Simulation summary

| Formula | System | Functional | Remark | Result |
|---|---|---|---|---|
| low-density amorphous InGaZnO4 (5.24 g/cm³) | In atom (bonded to 5 O; 3.79 Å from the defect) at an O vacancy holding two H (charge 0; as two H on metals; the missing O was bonded to 1 In, 1 Ga and 1 Zn; nearest metals Ga at 1.7 Å, Zn at 1.8 Å, In at 2.7 Å, Zn at 2.8 Å and In at 3.5 Å) | LAK on r²SCAN geometries | such values missed their lab check, which had only other elements; a learned potential made the glass | nuclear quadrupole interaction constant C_Q(¹¹⁵In) 261 MHz |
| In-Zn-O in the amorphous phase (In:Zn at. ratio 5:1) | In atom (bonded to 5 O; 3.14 Å from the defect) at an O vacancy holding one H (charge +1; as H on metal; the missing O was bonded to 3 In; nearest metals In at 2.1 Å, In at 2.3 Å, In at 2.5 Å, In at 3.1 Å and In at 3.2 Å) | DFT (r2SCAN) | such values missed their lab check, which had only other elements; a learned potential made the glass | nuclear quadrupole interaction constant C_Q(¹¹⁵In) 223 MHz; quadrupole asymmetry parameter η 0.43 |
| amorphous In-Ga-Zn oxide (In:Ga:Zn = 1:1:4) | In atom (neighbours O at 2.13, 2.19, 2.21 and 2.33 Å; H at 1.80 Å; nearest metal Zn at 3.07 Å; 1.8 Å from the defect) at interstitial H (charge -1; as H on metal; nearest metals In at 1.8 Å, In at 2.0 Å, Zn at 3.0 Å, Zn at 3.0 Å and Zn at 3.2 Å) | DFT (r2SCAN) | such values missed their lab check, which had only other elements; a learned potential made the glass; usually not the lowest form at this charge; includes a lasting rearrangement of the glass | nuclear quadrupole interaction constant C_Q(¹¹⁵In) 370 MHz; quadrupole asymmetry parameter η 0.75 |
| amorphous 1:3:2 indium-gallium-zinc oxide | In atom (bonded to 5 O; 3.95 Å from the defect) at interstitial H (charge +1; as a hydroxyl; nearest metals Zn at 2.5 Å, In at 2.7 Å, Zn at 2.8 Å, Ga at 3.0 Å and Zn at 3.0 Å) | HSE06 on r²SCAN geometries | such values missed their lab check, which had only other elements; a learned potential made the glass | nuclear quadrupole interaction constant C_Q(¹¹⁵In) 434 MHz |